First-principles data

r2SCAN+rVV10 run on CsCuTe [P63/mmc] finished: conduction-band density of states effective mass = 0.94 m_e, smallest principal value of the conduction-band effective mass tensor = 0.44 m_e, m*e along the heaviest axis = 0.48 m_e, energy separation to the next conduction band at the CBM = 0.55 eV, density of states effective mass of holes mdh = 1.18 m_e, minimum eigenvalue of the hole effective-mass tensor = 0.29 m_e
r²SCAN run on Li3Mg3NP2 [I-4m2] finished: atomic volume = 14.3 Å³ per atom